Compound & Case & Method & Ground-state Bader charge of B [e] & Bader charge difference Δq of B (defective minus pristine crystal) [e] \\
\hline
hexagonal BN & (Be_B + N_B) complex, at the measured lattice, charge +1, atom: B with 3 N at 1.42 to 1.51 Å, 2.5 Å from the defect & r2SCAN & 2.22 & 0.00 \\